compound & space group & case & theory & calculated lowest direct band-gap energy E_dir [eV] \\
\hline
BiPO4 & Cmcm & at 12 GPa & GLLB-SC & 6.767 \\
Ag5F13Ti2 & C2/m, no. 12 & +1% biaxial strain parallel to (001) & DFT-HSE06 & 3.632 \\
PbSe2Sn & R-3m, no. 166 & - & DFT-HSE06 & 0.356 \\
Sc2InAl2N5 & R3m & - & DFT-r2SCAN & 2.083 \\